Simulation summary

1. ZrVSi (#129): r²SCAN (remark: the magnetic order is undecided) site magnetic moment (max.) 0.32 μB, magnetization 0.00 T, abs(P(EF)) 0.0 %, lowest energy among non-FM spin configurations, referenced to FM 0.0 meV per magnetic atom
2. Si₃(BO₃)N₃ (#176): r²SCAN formation energy from the elements -1.96 eV/atom
3. BaIn₆ (#65): r²SCAN, from the optical spectrum intraband plasma frequency 5.66 eV
4. PbHfO₃ (#161): r²SCAN+rVV10 formation energy from the elements -2.82 eV/atom
5. SrHf₃S₆ (#12): r²SCAN, from the Fermi surface directionally averaged Drude plasma energy 3.53 eV
6. Ac₂Zr₃O₉ (#13): r²SCAN volume per atom 15.1 A^3/atom
7. CaCu2Cd3 (P6/mmm): r²SCAN D_calc 6.89 g/cc, decomposition energy (negative if stable) 91 meV atom⁻¹, cohesive energy of the solid 2.30 eV/atom, D(EF) 0.41 per eV per atom
8. K2SeO3 (P-3): r²SCAN magnetization M 0.00 μB/atom
9. Tl₃PO₄ (#173): HSE06 formation energy from the elements -1.57 eV/atom
10. NiO (Fm-3m): derived from harmonic phonons (r²SCAN, with PBE+U's Born charges) volumetric lattice heat capacity CV/V at 298 K from r2SCAN harmonic phonons 3.74 MJ/(m³·K)
11. Ta₃B₂ (#127): r²SCAN volume per atom 12.6 A^3/atom
12. LiYS₂ (#166): r²SCAN high-frequency dielectric constant ε∞ (r2SCAN) 5.30